Computed values

Mg5Rh4Ga2(0 0 1) (space group P-1), 7.5 Å film / HSE06 (remark: doubtful: it includes the strain energy of another functional's geometry) / surface energy per unit area 1.63 J/m2
NaPdTl2F6 (space group I4/mmm), (100) surface, 5.9 Å film / r2SCAN+SOC (remark: doubtful: it includes the strain energy of another functional's geometry) / surface energy per unit area 0.34 J/m2
Co4PtAl5(1 1 0) (space group P4/mmm), 4.0 Å film / HSE06 (remark: doubtful: it includes the strain energy of another functional's geometry) / surface energy per unit area 1.46 J/m2
MgNiSn2(1 0 0) (space group Cmmm), 6.9 Å film / HSE06 (remark: doubtful: it includes the strain energy of another functional's geometry) / surface energy per unit area 0.82 J/m2